Computed values

| Formula | Functional | Shortest P–Co bond length between adsorbate and surface [Å] | Shortest P–Si bond length between adsorbate and surface [Å] | d_F–P of the adsorbed species [Å] |
|---|---|---|---|---|
| PF2 adsorbed on Co/Si-terminated CoSi2(110) | rev-vdW-DF2 | 2.09 | 2.28 | 1.60 |